Relaxed structures from a DFT study of Si on C's site at the Si core of the basal 90° Shockley partial in SiC (P63mc)

They can include metastable forms and reference structures, such as a clean host or a free molecule. Learned potentials proposed many of the starting structures, and made any amorphous part.

The defect in the dipole's cell (C447Si449, charge -2), relaxed in r2SCAN:
896
Lattice="19.5527 -20.1928 -1.5565 17.7566 20.1928 1.5522 0 0 12.3107" pbc="T T T"
Si 8.971 -2.386 -0.184
C 8.887 -5.502 -0.064
C 17.592 -17.96 -0.014
Si 19.375 -17.34 -0.009
C 19.464 -15.446 -0.011
Si 15.96 -14.774 -0.014
Si 21.247 -14.827 -0.012
C 15.988 -12.885 -0.012
C 21.289 -12.924 -0.013
Si 14.218 -12.262 -0.014
Si 19.516 -12.289 -0.012
Si 24.854 -12.316 -0.02
C 14.209 -10.387 -0.013
C 19.521 -10.396 -0.011
C 24.864 -10.407 -0.015
Si 12.432 -9.784 -0.016
Si 17.743 -9.763 -0.011
Si 23.079 -9.766 -0.012
Si 28.432 -9.765 -0.017
C 12.411 -7.909 -0.02
C 17.717 -7.871 -0.01
C 23.065 -7.862 -0.009
C 28.439 -7.841 -0.012
Si 8.881 -7.352 -0.037
Si 14.17 -7.279 -0.012
Si 19.486 -7.243 -0.008
Si 24.845 -7.22 -0.009
Si 30.229 -7.202 -0.017
C 14.127 -5.402 -0.007
C 19.43 -5.354 -0.004
C 24.805 -5.325 -0.007
C 30.252 -5.288 -0.02
Si 10.642 -4.886 -0.019
Si 5.406 -4.813 -0.022
Si 15.872 -4.747 -0.004
Si 21.196 -4.712 -0.005
Si 26.591 -4.676 -0.018
Si 32.077 -4.685 -0.011
C 10.65 -3.054 -0.008
C 5.489 -2.927 -0.019
C 15.77 -2.856 0.005
C 21.078 -2.819 -0.004
C 26.507 -2.79 -0.011
C 32.162 -2.792 -0.013
Si 13.986 -2.253 0.006
Si 3.788 -2.239 0.011
Si 19.264 -2.201 0.001
Si 24.656 -2.137 0.011
Si 30.376 -2.069 -0.018
C 13.782 -0.365 0.031
C 19.051 -0.317 0.007
C 24.339 -0.261 -0.009
C 36.019 -0.302 -0.003
C 4.057 -0.347 0.071
Si 5.931 0.242 0.123
Si 11.99 0.229 0.073
Si 9.404 0.204 1.203
C 8.07 -3.028 1.363
C 8.969 2.094 1.414
C 20.24 -17.98 1.533
C 22.125 -15.468 1.529
C 16.818 -15.424 1.526
Si 23.922 -14.855 1.522
Si 18.591 -14.808 1.527
C 13.337 -12.863 1.525
C 18.632 -12.909 1.527
C 23.957 -12.945 1.521
Si 16.865 -12.274 1.527
Si 22.18 -12.302 1.526
C 11.552 -10.401 1.524
C 16.863 -10.39 1.528
C 22.188 -10.403 1.527
C 27.539 -10.417 1.521
Si 9.774 -9.804 1.52
Si 15.087 -9.77 1.527
Si 20.406 -9.766 1.529
Si 25.758 -9.764 1.525
C 9.764 -7.938 1.509
C 15.062 -7.887 1.526
C 20.385 -7.867 1.531
C 25.754 -7.848 1.53
Si 11.528 -7.322 1.525
Si 16.822 -7.255 1.53
Si 22.16 -7.235 1.531
Si 27.541 -7.195 1.531
C 6.254 -5.456 1.515
C 11.506 -5.46 1.529
C 16.768 -5.369 1.534
C 22.108 -5.342 1.535
C 27.533 -5.279 1.538
Si 8.027 -4.877 1.457
Si 13.239 -4.785 1.531
Si 18.523 -4.727 1.536
Si 23.884 -4.694 1.535
Si 29.368 -4.644 1.528
C 2.888 -2.872 1.541
C 13.164 -2.894 1.544
C 18.407 -2.834 1.54
C 23.767 -2.799 1.537
C 29.399 -2.735 1.524
Si 6.37 -2.359 1.526
Si 11.394 -2.31 1.528
Si 27.485 -2.317 1.547
Si 16.608 -2.217 1.546
Si 21.938 -2.183 1.539
Si 33.11 -2.162 1.527
C 21.697 -0.301 1.538
C 33.397 -0.279 1.521
Si 19.901 0.322 1.543
Si 35.174 0.339 1.535
Si 29.965 0.546 1.451
C 19.732 2.216 1.546
C 30.128 2.415 1.53
Si 5.183 2.794 1.544
Si 10.754 2.756 1.516
Si 16.157 2.82 1.548
Si 21.484 2.855 1.545
Si 31.89 2.938 1.529
C 5.253 4.694 1.535
C 10.69 4.658 1.531
C 16.07 4.711 1.544
C 21.403 4.743 1.545
C 31.955 4.824 1.537
Si 7.058 5.304 1.509
Si 12.472 5.315 1.54
Si 17.842 5.352 1.544
Si 23.16 5.39 1.546
Si 28.437 5.469 1.54
C 7.08 7.224 1.526
C 12.446 7.225 1.541
C 17.799 7.249 1.543
C 23.122 7.275 1.543
C 28.429 7.338 1.54
Si 10.656 7.853 1.538
Si 16.015 7.869 1.543
Si 21.347 7.881 1.543
Si 26.655 7.918 1.542
C 10.658 9.768 1.541
C 16.007 9.763 1.544
C 21.33 9.762 1.541
C 26.644 9.782 1.535
Si 14.229 10.403 1.544
Si 19.559 10.393 1.543
Si 24.868 10.383 1.537
C 14.249 12.308 1.547
C 19.571 12.285 1.544
C 24.864 12.252 1.533
Si 16.037 12.931 1.546
Si 21.346 12.897 1.541
C 16.093 14.822 1.549
C 21.387 14.779 1.542
Si 17.887 15.45 1.549
C 11.153 -0.42 1.594
C 1.349 -0.317 1.552
C 16.388 -0.331 1.563
Si 3.152 0.302 1.568
Si 14.57 0.285 1.586
Si 25.128 0.404 1.563
C 3.358 2.192 1.551
C 14.383 2.178 1.552
C 24.974 2.295 1.558
Si 26.709 2.942 1.564
C 26.682 4.827 1.56
C 18.004 17.345 1.556
Si 16.252 17.998 1.554
Si 27.361 -0.156 1.666
C 6.745 -0.524 1.759
C 8.277 -0.528 2.472
Si 8.806 -2.357 2.906
Si 8.881 -7.339 3.043
C 8.876 -5.478 3.019
Si 10.615 -4.83 3.05
C 30.778 -0.212 2.999
Si 32.542 0.374 3.034
Si 7.942 2.717 2.973
C 7.957 4.639 3.026
C 17.582 -17.96 3.064
Si 19.368 -17.342 3.068
C 19.46 -15.447 3.067
Si 15.958 -14.778 3.065
Si 21.244 -14.826 3.066
C 15.985 -12.889 3.065
C 21.287 -12.924 3.065
Si 14.214 -12.271 3.067
Si 19.515 -12.29 3.067
Si 24.856 -12.318 3.058
C 14.21 -10.396 3.066
C 19.52 -10.397 3.068
C 24.865 -10.409 3.064
Si 12.434 -9.79 3.062
Si 17.742 -9.765 3.068
Si 23.08 -9.767 3.067
Si 28.432 -9.764 3.062
C 12.417 -7.92 3.058
C 17.716 -7.872 3.069
C 23.064 -7.863 3.07
C 28.438 -7.84 3.07
Si 14.172 -7.28 3.063
Si 19.485 -7.244 3.071
Si 24.845 -7.222 3.07
Si 30.228 -7.201 3.072
C 14.13 -5.402 3.066
C 19.428 -5.355 3.075
C 24.803 -5.328 3.076
C 30.25 -5.286 3.079
Si 5.406 -4.819 3.064
Si 15.871 -4.745 3.073
Si 21.194 -4.713 3.075
Si 26.587 -4.676 3.1
Si 32.072 -4.681 3.07
C 5.495 -2.941 3.073
C 10.573 -2.935 3.058
C 15.766 -2.851 3.082
C 21.073 -2.821 3.078
C 26.5 -2.79 3.119
C 32.152 -2.784 3.071
Si 3.783 -2.248 3.081
Si 13.977 -2.246 3.088
Si 19.261 -2.2 3.08
Si 24.643 -2.145 3.071
Si 30.361 -2.073 3.054
C 3.975 -0.352 3.111
C 13.696 -0.365 3.143
C 19.042 -0.316 3.078
C 24.294 -0.272 3.094
C 36.018 -0.3 3.082
Si 5.765 0.239 3.146
Si 0.509 0.322 3.097
Si 17.247 0.31 3.089
Si 22.516 0.342 3.089
C 6.071 2.129 3.068
C 11.663 2.12 3.087
C 17.072 2.204 3.085
C 22.362 2.238 3.086
C 32.719 2.27 3.068
Si 2.489 2.828 3.092
Si 13.455 2.782 3.091
Si 18.831 2.839 3.082
Si 24.101 2.895 3.09
Si 34.49 2.875 3.074
Si 29.308 3.034 3.083
C 13.379 4.68 3.082
C 18.744 4.728 3.081
C 24.043 4.78 3.088
C 29.317 4.885 3.081
Si 9.761 5.277 3.065
Si 15.16 5.334 3.084
Si 20.507 5.368 3.081
Si 25.797 5.434 3.088
Si 31.088 5.454 3.075
C 9.76 7.204 3.075
C 15.123 7.238 3.082
C 20.465 7.259 3.08
C 25.773 7.309 3.081
Si 7.979 7.859 3.069
Si 13.335 7.861 3.082
Si 18.686 7.875 3.081
Si 23.999 7.898 3.08
Si 29.316 7.925 3.079
C 13.332 9.766 3.083
C 18.672 9.763 3.081
C 23.984 9.768 3.077
Si 11.552 10.42 3.081
Si 16.899 10.399 3.082
Si 22.213 10.387 3.079
C 11.566 12.342 3.084
C 16.917 12.296 3.084
C 22.216 12.269 3.079
Si 18.697 12.917 3.083
Si 23.989 12.867 3.072
Si 13.362 12.956 3.084
C 18.751 14.806 3.086
C 13.406 14.852 3.087
Si 20.535 15.427 3.084
Si 15.216 15.47 3.087
C 15.327 17.364 3.091
Si 18.909 17.98 3.095
Si 11.82 0.22 3.189
C 27.566 2.427 3.165
Si 27.876 0.632 3.655
Si 8.339 0.213 4.294
C 8.056 -3.006 4.496
Si 29.994 0.549 4.504
C 8.798 2.08 4.503
C 20.235 -17.979 4.606
Si 22.038 -17.362 4.611
C 22.124 -15.467 4.604
C 16.812 -15.43 4.605
Si 23.921 -14.854 4.597
Si 18.588 -14.81 4.607
C 13.327 -12.882 4.604
C 18.628 -12.912 4.606
C 23.956 -12.944 4.598
Si 16.861 -12.28 4.606
Si 22.18 -12.301 4.603
C 11.552 -10.402 4.6
C 16.861 -10.394 4.607
C 22.189 -10.402 4.606
C 27.539 -10.417 4.599
Si 9.775 -9.805 4.594
Si 15.086 -9.771 4.604
Si 20.407 -9.765 4.607
Si 25.759 -9.762 4.604
C 9.765 -7.94 4.581
C 15.061 -7.886 4.604
C 20.386 -7.865 4.609
C 25.756 -7.845 4.609
Si 11.527 -7.32 4.588
Si 16.822 -7.254 4.608
Si 22.163 -7.232 4.61
Si 27.544 -7.194 4.615
C 6.255 -5.462 4.596
C 11.505 -5.454 4.582
C 16.767 -5.369 4.612
C 22.11 -5.338 4.615
C 27.532 -5.277 4.63
Si 8.018 -4.868 4.556
Si 13.245 -4.795 4.605
Si 18.522 -4.726 4.614
Si 23.887 -4.685 4.617
Si 29.328 -4.602 4.608
C 2.89 -2.867 4.621
C 13.179 -2.915 4.616
C 18.405 -2.834 4.619
C 23.777 -2.79 4.624
C 29.318 -2.625 4.604
Si 11.413 -2.363 4.628
Si 6.374 -2.299 4.609
Si 16.609 -2.216 4.621
Si 21.932 -2.179 4.62
Si 33.111 -2.161 4.601
C 1.366 -0.318 4.644
C 16.401 -0.33 4.628
C 21.649 -0.302 4.613
C 33.358 -0.271 4.598
Si 14.595 0.287 4.643
Si 19.874 0.322 4.62
Si 35.157 0.342 4.613
Si 25.074 0.378 4.638
C 3.372 2.187 4.635
C 14.398 2.18 4.625
C 19.719 2.218 4.621
C 24.961 2.283 4.638
C 30.159 2.405 4.617
Si 10.684 2.684 4.6
Si 5.203 2.78 4.628
Si 16.164 2.823 4.624
Si 21.468 2.859 4.618
Si 31.906 2.946 4.613
C 10.657 4.618 4.611
C 5.26 4.684 4.616
C 16.074 4.713 4.621
C 21.396 4.747 4.619
C 31.951 4.822 4.616
C 26.662 4.856 4.643
Si 7.065 5.29 4.588
Si 12.455 5.295 4.617
Si 17.845 5.354 4.621
Si 23.15 5.404 4.616
Si 28.433 5.458 4.625
C 7.083 7.216 4.604
C 12.438 7.214 4.618
C 17.801 7.25 4.62
C 23.117 7.285 4.616
C 28.429 7.329 4.621
Si 10.654 7.853 4.614
Si 16.016 7.87 4.62
Si 21.344 7.885 4.619
Si 26.653 7.916 4.618
C 10.658 9.769 4.618
C 16.007 9.764 4.621
C 21.328 9.764 4.618
C 26.644 9.78 4.611
Si 14.229 10.406 4.62
Si 19.558 10.394 4.62
Si 24.869 10.384 4.614
C 14.249 12.311 4.622
C 19.57 12.285 4.621
C 24.865 12.256 4.61
Si 16.037 12.933 4.623
Si 21.344 12.897 4.619
C 16.092 14.825 4.625
C 21.386 14.778 4.621
Si 17.887 15.452 4.626
C 18.003 17.348 4.633
Si 16.25 17.999 4.629
Si 27.352 -2.065 4.658
C 6.594 -0.404 4.688
Si 3.18 0.297 4.668
Si 26.672 2.998 4.668
C 11.024 -0.533 4.838
C 26.824 -0.237 4.87
C 9.482 -0.555 5.514
Si 8.972 -2.386 5.971
C 17.586 -17.963 6.141
Si 19.372 -17.343 6.146
C 19.461 -15.449 6.144
Si 15.943 -14.795 6.143
Si 21.245 -14.828 6.144
C 15.975 -12.9 6.143
C 21.287 -12.925 6.143
Si 14.209 -12.273 6.142
Si 19.515 -12.29 6.144
Si 24.854 -12.315 6.136
C 14.207 -10.395 6.141
C 19.521 -10.397 6.145
C 24.864 -10.407 6.142
Si 12.431 -9.785 6.138
Si 17.743 -9.765 6.144
Si 23.082 -9.762 6.144
Si 28.433 -9.768 6.14
C 12.411 -7.91 6.135
C 17.717 -7.872 6.146
C 23.071 -7.854 6.148
C 28.443 -7.846 6.147
Si 8.882 -7.353 6.119
Si 14.17 -7.279 6.143
Si 19.486 -7.243 6.148
Si 24.854 -7.208 6.149
Si 30.232 -7.205 6.137
C 8.887 -5.502 6.092
C 14.127 -5.401 6.148
C 30.256 -5.292 6.132
Si 10.642 -4.886 6.136
Si 5.406 -4.813 6.133
Si 32.076 -4.684 6.142
C 10.65 -3.054 6.148
C 5.489 -2.927 6.137
C 32.16 -2.784 6.137
Si 30.371 -2.098 6.126
C 24.21 -0.267 6.147
C 30.681 -0.214 6.091
Si 32.51 0.375 6.128
C 11.69 2.121 6.143
Si 7.954 2.72 6.091
C 7.961 4.642 6.126
Si 9.761 5.281 6.145
Si 7.979 7.859 6.146
C 19.427 -5.354 6.152
C 24.82 -5.302 6.156
Si 15.871 -4.746 6.152
Si 21.192 -4.711 6.154
Si 26.611 -4.63 6.181
C 15.77 -2.854 6.161
C 21.068 -2.818 6.159
C 26.548 -2.707 6.232
Si 13.987 -2.252 6.162
Si 3.788 -2.239 6.166
Si 19.256 -2.198 6.16
Si 24.629 -2.123 6.18
C 13.783 -0.364 6.186
C 4.058 -0.347 6.227
C 19.033 -0.314 6.168
C 36.01 -0.302 6.15
Si 11.991 0.229 6.228
Si 0.496 0.322 6.167
Si 17.233 0.31 6.175
Si 22.472 0.344 6.152
C 6.103 2.138 6.184
C 17.067 2.203 6.167
C 22.34 2.243 6.156
C 32.71 2.263 6.154
C 27.506 2.362 6.213
Si 13.468 2.794 6.156
Si 18.828 2.839 6.163
Si 24.063 2.932 6.153
Si 29.271 2.948 6.169
Si 34.485 2.869 6.157
C 13.385 4.687 6.157
C 18.743 4.728 6.161
C 24.028 4.806 6.153
C 29.295 4.828 6.162
Si 15.164 5.337 6.158
Si 20.506 5.368 6.16
Si 31.068 5.426 6.156
Si 25.781 5.46 6.167
C 9.761 7.207 6.152
C 15.126 7.239 6.159
C 20.465 7.26 6.159
C 25.767 7.326 6.159
Si 13.336 7.859 6.156
Si 18.686 7.876 6.16
Si 23.994 7.904 6.157
Si 29.314 7.925 6.156
C 13.334 9.764 6.157
C 18.672 9.763 6.159
C 23.981 9.773 6.154
Si 11.554 10.415 6.157
Si 16.898 10.399 6.16
Si 22.21 10.389 6.157
C 11.571 12.331 6.16
C 16.917 12.297 6.161
C 22.215 12.27 6.157
Si 18.697 12.918 6.161
Si 23.989 12.865 6.151
Si 13.364 12.954 6.161
C 18.751 14.808 6.163
C 13.41 14.852 6.162
Si 20.536 15.429 6.162
Si 15.217 15.472 6.163
C 15.326 17.369 6.165
Si 18.911 17.981 6.175
Si 5.932 0.242 6.278
Si 27.131 0.542 6.535
Si 9.405 0.204 7.358
C 8.07 -3.028 7.518
Si 8.027 -4.877 7.612
Si 25.064 0.53 7.606
C 8.97 2.094 7.569
C 20.239 -17.981 7.687
C 22.125 -15.469 7.684
C 16.813 -15.43 7.68
Si 23.922 -14.855 7.677
Si 18.587 -14.81 7.681
C 13.331 -12.874 7.681
C 18.628 -12.912 7.681
C 23.956 -12.944 7.676
Si 16.86 -12.28 7.68
Si 22.18 -12.3 7.681
C 11.552 -10.4 7.677
C 16.861 -10.394 7.681
C 22.19 -10.399 7.682
C 27.539 -10.418 7.677
Si 9.774 -9.804 7.676
Si 15.086 -9.772 7.68
Si 20.408 -9.764 7.683
Si 25.76 -9.761 7.68
C 9.763 -7.938 7.665
C 15.061 -7.888 7.68
C 20.387 -7.865 7.686
C 25.76 -7.842 7.685
Si 11.528 -7.322 7.68
Si 16.822 -7.254 7.685
Si 22.164 -7.23 7.687
Si 27.548 -7.195 7.687
C 6.254 -5.456 7.67
C 11.506 -5.46 7.684
C 16.767 -5.369 7.69
C 22.111 -5.337 7.691
C 27.554 -5.281 7.694
Si 13.239 -4.784 7.686
Si 18.521 -4.726 7.692
Si 23.886 -4.681 7.693
Si 29.382 -4.654 7.686
C 2.887 -2.872 7.696
C 13.164 -2.893 7.699
C 18.404 -2.833 7.699
C 23.76 -2.791 7.7
C 29.452 -2.762 7.687
Si 6.37 -2.359 7.681
Si 11.394 -2.31 7.683
Si 16.606 -2.215 7.703
Si 21.929 -2.177 7.699
Si 33.109 -2.167 7.686
Si 27.651 -2.097 7.726
C 11.154 -0.42 7.749
C 1.349 -0.318 7.704
C 16.386 -0.33 7.724
C 21.667 -0.296 7.704
C 33.359 -0.277 7.668
Si 3.152 0.301 7.722
Si 14.569 0.285 7.744
Si 19.883 0.325 7.707
Si 35.157 0.338 7.685
Si 29.943 0.394 7.693
C 3.358 2.192 7.706
C 14.383 2.178 7.709
C 19.723 2.219 7.703
C 30.091 2.29 7.701
C 24.899 2.393 7.703
Si 5.183 2.793 7.699
Si 10.754 2.756 7.672
Si 16.157 2.821 7.706
Si 21.472 2.86 7.702
Si 31.861 2.894 7.696
Si 26.646 3.021 7.73
C 5.253 4.694 7.691
C 10.691 4.658 7.687
C 16.071 4.712 7.7
C 21.397 4.748 7.701
C 31.927 4.785 7.695
C 26.659 4.875 7.706
Si 7.058 5.304 7.664
Si 12.472 5.315 7.696
Si 17.844 5.353 7.701
Si 23.15 5.403 7.703
Si 28.43 5.463 7.697
C 7.08 7.224 7.682
C 12.446 7.224 7.696
C 17.8 7.249 7.699
C 23.118 7.285 7.698
C 28.428 7.333 7.693
Si 10.657 7.852 7.693
Si 16.016 7.869 7.699
Si 21.344 7.885 7.698
Si 26.653 7.923 7.695
C 10.66 9.767 7.696
C 16.007 9.764 7.699
C 21.327 9.765 7.697
C 26.645 9.785 7.689
Si 14.229 10.404 7.698
Si 19.558 10.395 7.698
Si 24.867 10.383 7.693
C 14.249 12.309 7.699
C 19.57 12.286 7.699
C 24.864 12.252 7.689
Si 16.037 12.932 7.7
Si 21.345 12.898 7.696
C 16.091 14.825 7.702
C 21.387 14.78 7.698
Si 17.886 15.451 7.703
C 18.001 17.346 7.709
Si 16.248 17.999 7.706
C 28.183 -0.262 7.771
C 6.746 -0.524 7.914
C 8.277 -0.528 8.627
Si 8.806 -2.357 9.061
Si 7.942 2.717 9.128
C 17.588 -17.961 9.218
Si 19.37 -17.342 9.223
C 19.461 -15.447 9.22
Si 15.956 -14.779 9.22
Si 21.245 -14.825 9.22
C 15.985 -12.89 9.221
C 21.287 -12.923 9.219
Si 14.216 -12.268 9.219
Si 19.515 -12.289 9.22
Si 24.856 -12.317 9.213
C 14.21 -10.393 9.218
C 19.521 -10.396 9.221
C 24.866 -10.408 9.218
Si 12.434 -9.79 9.217
Si 17.742 -9.764 9.22
Si 23.083 -9.762 9.221
Si 28.434 -9.767 9.217
C 12.417 -7.92 9.213
C 17.717 -7.872 9.223
C 23.072 -7.853 9.225
C 28.443 -7.846 9.223
Si 8.881 -7.339 9.199
Si 14.172 -7.28 9.218
Si 19.486 -7.243 9.225
Si 24.856 -7.206 9.224
Si 30.233 -7.206 9.229
C 8.876 -5.478 9.175
C 14.129 -5.403 9.221
C 19.428 -5.354 9.229
C 24.825 -5.3 9.225
C 30.26 -5.294 9.237
Si 5.406 -4.819 9.219
Si 10.615 -4.83 9.205
Si 15.87 -4.745 9.229
Si 21.193 -4.71 9.23
Si 32.084 -4.694 9.229
Si 26.617 -4.627 9.217
C 5.494 -2.941 9.228
C 10.573 -2.935 9.213
C 15.765 -2.852 9.239
C 21.07 -2.819 9.237
C 32.181 -2.804 9.235
C 26.563 -2.702 9.202
Si 3.782 -2.249 9.236
Si 13.977 -2.246 9.244
Si 19.261 -2.2 9.239
Si 24.669 -2.117 9.206
Si 30.408 -2.098 9.233
C 19.046 -0.315 9.246
C 36.014 -0.302 9.228
C 24.356 -0.242 9.185
C 30.794 -0.25 9.213
Si 0.507 0.321 9.247
Si 22.545 0.35 9.221
Si 32.542 0.36 9.229
C 6.071 2.129 9.223
C 11.664 2.12 9.243
C 17.073 2.204 9.244
C 22.354 2.243 9.242
C 32.717 2.258 9.229
C 27.51 2.424 9.245
Si 2.489 2.828 9.247
Si 13.455 2.782 9.248
Si 18.833 2.84 9.242
Si 34.487 2.869 9.232
Si 29.278 2.981 9.24
C 7.957 4.639 9.182
C 13.38 4.68 9.237
C 18.745 4.728 9.24
C 29.305 4.856 9.228
Si 9.761 5.277 9.221
Si 15.161 5.334 9.24
Si 20.509 5.368 9.241
Si 31.073 5.437 9.235
Si 25.783 5.464 9.244
C 9.761 7.204 9.23
C 15.124 7.237 9.238
C 20.466 7.26 9.239
C 25.768 7.33 9.235
Si 7.979 7.858 9.224
Si 13.335 7.86 9.237
Si 18.687 7.876 9.238
Si 23.994 7.905 9.238
Si 29.315 7.927 9.231
C 13.333 9.765 9.237
C 18.672 9.763 9.237
C 23.981 9.773 9.233
Si 11.553 10.419 9.236
Si 16.898 10.399 9.237
Si 22.21 10.39 9.235
C 11.568 12.34 9.238
C 16.917 12.297 9.238
C 22.214 12.271 9.234
Si 18.697 12.918 9.238
Si 23.988 12.868 9.228
Si 13.364 12.954 9.238
C 13.409 14.85 9.239
C 18.751 14.807 9.241
Si 20.535 15.427 9.239
Si 15.216 15.471 9.242
C 15.326 17.367 9.243
Si 18.908 17.98 9.249
C 3.974 -0.352 9.265
C 13.695 -0.365 9.3
Si 5.765 0.239 9.301
Si 11.82 0.22 9.345
Si 17.249 0.31 9.252
Si 24.075 2.931 9.256
C 24.032 4.807 9.251
Si 27.86 0.591 9.393
Si 8.338 0.213 10.449
C 9.764 -7.94 10.738
Si 11.527 -7.32 10.744
C 11.504 -5.455 10.738
Si 8.018 -4.868 10.711
C 8.056 -3.006 10.652
C 26.876 -0.228 10.71
Si 29.891 0.552 10.733
C 8.798 2.08 10.659
Si 7.065 5.29 10.743
C 20.238 -17.978 10.762
Si 22.039 -17.361 10.766
C 22.124 -15.466 10.758
C 16.82 -15.425 10.759
Si 23.921 -14.853 10.752
Si 18.591 -14.808 10.761
C 13.338 -12.861 10.759
C 18.632 -12.909 10.76
C 23.956 -12.944 10.752
Si 16.865 -12.274 10.759
Si 22.18 -12.3 10.757
C 11.552 -10.4 10.756
C 16.863 -10.39 10.759
C 22.189 -10.401 10.759
C 27.539 -10.418 10.753
Si 9.775 -9.805 10.751
Si 15.086 -9.768 10.758
Si 20.408 -9.764 10.761
Si 25.759 -9.762 10.757
C 15.061 -7.884 10.759
C 20.388 -7.864 10.763
C 25.757 -7.844 10.762
Si 16.822 -7.254 10.762
Si 22.165 -7.229 10.764
Si 27.546 -7.193 10.757
C 6.255 -5.462 10.752
C 16.767 -5.369 10.767
C 22.115 -5.334 10.766
C 27.536 -5.277 10.758
Si 13.245 -4.796 10.76
Si 18.522 -4.727 10.769
Si 23.893 -4.677 10.763
Si 29.334 -4.601 10.763
C 2.89 -2.867 10.776
C 13.178 -2.916 10.771
C 18.405 -2.835 10.776
C 23.794 -2.777 10.76
C 29.335 -2.629 10.761
Si 11.412 -2.363 10.783
Si 6.374 -2.299 10.764
Si 16.609 -2.217 10.778
Si 21.95 -2.179 10.768
Si 33.123 -2.165 10.769
Si 27.378 -2.056 10.781
C 6.593 -0.404 10.843
C 1.364 -0.318 10.797
C 16.401 -0.331 10.786
C 21.71 -0.298 10.769
C 33.388 -0.278 10.76
Si 3.179 0.296 10.822
Si 14.595 0.287 10.8
Si 19.906 0.323 10.778
Si 35.169 0.34 10.769
Si 25.148 0.4 10.751
C 3.372 2.187 10.79
C 14.399 2.18 10.782
C 19.729 2.217 10.782
C 24.972 2.293 10.775
C 30.154 2.416 10.766
Si 10.684 2.684 10.755
Si 5.203 2.78 10.783
Si 16.165 2.823 10.781
Si 21.48 2.856 10.784
Si 31.898 2.939 10.769
Si 26.673 3.023 10.777
C 10.657 4.618 10.766
C 5.26 4.684 10.771
C 16.075 4.713 10.777
C 21.401 4.745 10.781
C 31.952 4.821 10.771
C 26.664 4.877 10.774
Si 12.455 5.295 10.773
Si 17.845 5.354 10.778
Si 23.155 5.403 10.788
Si 28.437 5.47 10.771
C 7.083 7.216 10.759
C 12.438 7.213 10.773
C 17.801 7.25 10.777
C 23.12 7.285 10.78
C 28.431 7.339 10.769
Si 10.655 7.852 10.77
Si 16.016 7.87 10.776
Si 21.345 7.884 10.778
Si 26.654 7.918 10.775
C 10.659 9.767 10.773
C 16.008 9.764 10.776
C 21.328 9.764 10.774
C 26.643 9.782 10.768
Si 14.23 10.405 10.776
Si 19.558 10.394 10.776
Si 24.869 10.385 10.77
C 14.25 12.31 10.777
C 19.569 12.285 10.777
C 24.865 12.257 10.766
Si 16.037 12.932 10.778
Si 21.344 12.897 10.775
C 16.092 14.825 10.78
C 21.386 14.778 10.776
Si 17.887 15.452 10.781
C 18.003 17.348 10.787
Si 16.25 17.998 10.785
C 11.023 -0.533 10.994
C 9.481 -0.555 11.67
Si 27.9 0.648 12.021
Si 7.953 2.721 12.246
C 30.791 -0.224 12.26
Si 0.5 0.323 12.323
Si 17.242 0.309 12.327
Si 22.55 0.344 12.311
Si 32.542 0.368 12.298
C 6.102 2.138 12.339
C 11.69 2.121 12.299
C 17.071 2.203 12.322
C 22.372 2.238 12.32
C 32.724 2.267 12.306
C 27.55 2.473 12.288
Si 13.467 2.794 12.311
Si 18.833 2.837 12.32
Si 24.112 2.895 12.322
Si 34.491 2.872 12.309
Si 29.301 3.03 12.296
C 7.961 4.642 12.281
C 13.384 4.687 12.312
C 18.745 4.726 12.317
C 24.047 4.78 12.32
C 29.318 4.891 12.31
Si 9.761 5.281 12.3
Si 15.163 5.338 12.314
Si 20.509 5.366 12.318
Si 25.8 5.437 12.328
Si 31.087 5.455 12.31
C 9.761 7.207 12.307
C 15.125 7.239 12.314
C 20.465 7.258 12.316
C 25.774 7.312 12.319
Si 7.979 7.859 12.302
Si 13.336 7.859 12.312
Si 18.687 7.875 12.316
Si 24 7.898 12.317
Si 29.317 7.927 12.31
C 13.334 9.764 12.313
C 18.672 9.763 12.315
C 23.984 9.769 12.31
Si 11.554 10.415 12.314
Si 16.899 10.399 12.315
Si 22.212 10.387 12.313
C 11.572 12.33 12.318
C 16.917 12.297 12.317
C 22.215 12.268 12.312
Si 18.697 12.918 12.316
Si 23.989 12.865 12.307
Si 13.366 12.951 12.319
C 13.414 14.844 12.322
C 18.751 14.807 12.319
Si 20.536 15.429 12.318
Si 15.219 15.469 12.321
C 15.335 17.364 12.325
Si 18.91 17.98 12.33
